compound & symmetry & system & functional & result \\
\hline
InGa3PAs3 & P3m1 & - & PBEsol+D3 & theoretical highest occupied to lowest unoccupied eigenvalue gap 0.069 eV \\
SrAuBi & P6₃/mmc, no. 194 & neutral vacancy on the gold sublattice (V_Au), 24-site supercell & PBEsol+D3 & theoretical highest occupied to lowest unoccupied eigenvalue gap 0.000 eV \\
ilmenite-type CaSnO₃ & - & iron-for-tin substitution (Fe_Sn), 1 out of 8 & DD-r²SCANH & theoretical highest occupied to lowest unoccupied eigenvalue gap 0.000 eV; total spin magnetic moment of the cell 4 Bohr magnetons; max. atomic spin moment ms 3.919 Bohr magnetons \\
In₃GaAl₄As₈ & Cm, no. 8 & silicon-for-indium substitution (Si_In) (site 3 of 3), 1 out of 6 & hybrid DFT (HSE06) & theoretical highest occupied to lowest unoccupied eigenvalue gap 0.000 eV \\